{"compound": "ordered Mo₀.₅W₀.₅FePt₂", "space_group": "P4/mmm, No. 123", "system": "1 + 1 superlattice", "method": "PBEsol+DMFT", "max. long-lived d moment (PM state) [Bohr magnetons]": 2.592, "largest unscreened (instantaneous) d-shell local moment [Bohr magnetons]": 2.801}
{"compound": "ZrNbCN", "space_group": "Pmma", "method": "DFT (PBEsol)", "calculated bandgap [eV]": 0.00}
{"compound": "ordered Hf₀.₅Zr₀.₅B₂", "space_group": "P6/mmm, No. 191", "system": "1 + 1 superlattice", "method": "DFT (LDA)", "formation energy [eV/atom]": -1.15}
{"compound": "YbPtPb2", "space_group": "P4/mmm", "method": "hybrid DFT (HSE06)", "density of states N(E) averaged over approximately EF ± 0.4 eV [states/eV per atom]": 0.384}
{"compound": "PbSrH₂O₂ClBr", "space_group": "P3m1, No. 156", "system": "1 + 1 superlattice", "method": "SCAN", "average volume per atom [Å³/atom]": 19.1}
{"compound": "PdCu₂Ta", "space_group": "Pmmn, No. 59", "method": "DFT (r2SCAN)", "D_calc [g cm⁻³]": 12.38, "average nearest-neighbor distance ⟨dNN⟩ [angstrom]": 2.626, "lattice parameter a [angstrom]": 4.420, "unit-cell parameter b [angstrom]": 5.523, "unit cell dimension c [angstrom]": 4.554, "Cu–neighbour distance averaged over the 12 closest atoms [angstrom]": 2.698}
{"compound": "Al₂Cr₅Mo", "space_group": "P4̄m2, No. 115", "method": "LAK", "remark": "doubtful: it includes the strain energy of another functional's geometry", "formation energy [eV/atom]": 0.30}
{"compound": "ordered NbMo₂.₅W₂.₅", "space_group": "P2/m, No. 10", "system": "1 + 1 superlattice", "method": "PET-OMat-S (machine-learned potential)", "average volume per atom [Å³/atom]": 16.3}
{"compound": "LaYIr2Zn", "space_group": "Pmmn", "system": "2 + 2 superlattice", "method": "DFT (r2SCAN)", "average volume per atom [Å³/atom]": 21.0}
{"compound": "GdZn2Ge2", "space_group": "I4/mmm", "method": "DFT (r2SCAN)", "remark": "doubtful: it includes the strain energy of another functional's geometry", "formation energy [eV/atom]": -0.39}
{"compound": "W₃NbTa₂", "space_group": "R3̄m, No. 166", "method": "PET-OMAD-S (machine-learned potential)", "elastic constant C44 [GPa]": 75.87, "frequency of the highest optical mode at Γ in the computed cell [cm⁻¹]": 347.5, "polycrystalline Poisson's ratio ν (Hill average)": 0.340, "polycrystalline P-wave velocity [km/s]": 4.656, "transverse elastic wave velocity in the polycrystal [km/s]": 2.295, "Debye temperature ΘD from the average sound velocity [K]": 296.9}
{"compound": "GaNiPdHf", "space_group": "F4̄3m, No. 216", "method": "MS2", "remark": "doubtful: it includes the strain energy of another functional's geometry", "formation energy [eV/atom]": -0.61}